Calculated properties

Sc2PtCuAl4 in Amm2
functional: WC
D(E) averaged from about 0.2 eV below to about 0.2 eV above E_F: 0.306 states/eV per atom

MAX-phase niobium gallium carbide
functional: r²SCAN+rVV10
D(E) averaged from about 0.2 eV below to about 0.2 eV above E_F: 0.415 states/eV per atom

InGa3AsSb3 in P3m1, cell parameters taken from InGa3PSb3
functional: DFT (r2SCAN)
D(E) averaged from about 0.2 eV below to about 0.2 eV above E_F: 0.047 states/eV per atom

BaTi2N3 in Immm
functional: r²SCAN+SOC
D(E) averaged from about 0.2 eV below to about 0.2 eV above E_F: 0.376 states/eV per atom

LaAgSi in I4_1md
functional: r²SCAN+SOC
D(E) averaged from about 0.2 eV below to about 0.2 eV above E_F: 0.649 states/eV per atom

SrCo2As2 in I4/mmm
functional: DFT (LDA)
D(E) averaged from about 0.2 eV below to about 0.2 eV above E_F: 0.729 states/eV per atom
spin polarisation of the electronic states near the Fermi level: 7.38 %
maximum site-projected spin moment: 0.527 μ_B

CaSc2Pd3 in P4/mmm
functional: TM
D(E) averaged from about 0.2 eV below to about 0.2 eV above E_F: 0.613 states/eV per atom

MgCd in P4/mmm, cell parameters taken from PdCd
functional: HSE03+SOC
D(E) averaged from about 0.2 eV below to about 0.2 eV above E_F: 0.258 states/eV per atom

Cu2ZnSnSe3Te in Cm, (001) in-plane biaxial strain of +2.4%, no out-of-plane cell relaxation
functional: DFT (LDA)
D(E) averaged from about 0.2 eV below to about 0.2 eV above E_F: 0.134 states/eV per atom

B2 NiMn in Pm-3m
functional: GW (G₀W₀@PBE)
D(E) averaged from about 0.2 eV below to about 0.2 eV above E_F: 0.660 states/eV per atom
spin polarisation of the electronic states near the Fermi level: -42.93 %

Ta3Pd2 in I4/mmm, (001) in-plane biaxial strain of +1%
functional: r²SCAN-L
D(E) averaged from about 0.2 eV below to about 0.2 eV above E_F: 0.735 states/eV per atom
mean in-plane stress (negative in compression): 2.629 GPa

LaZn2Al2 in I4/mmm
functional: LDA+SOC
D(E) averaged from about 0.2 eV below to about 0.2 eV above E_F: 0.305 states/eV per atom

Sc2Zn2Sn in Cmmm
functional: hybrid DFT (HSE06)
D(E) averaged from about 0.2 eV below to about 0.2 eV above E_F: 0.639 states/eV per atom
G_H: 44.97 GPa
E_VRH: 113.3 GPa
ν (Hill average): 0.260
longitudinal acoustic velocity (polycrystalline average): 4.889 km/s
transverse wave speed c_T in a polycrystalline solid: 2.784 km/s

WPt3 in Pm-3m
functional: OFR2
D(E) averaged from about 0.2 eV below to about 0.2 eV above E_F: 1.591 states/eV per atom
avg. Fermi velocity v_F: 2.883 10⁵ m/s

PdPtCl6 in R-3
functional: PBEsol+SOC
D(E) averaged from about 0.2 eV below to about 0.2 eV above E_F: 0.923 states/eV per atom

W6PtAg in Pm-3
functional: mBEEF
D(E) averaged from about 0.2 eV below to about 0.2 eV above E_F: 0.873 states/eV per atom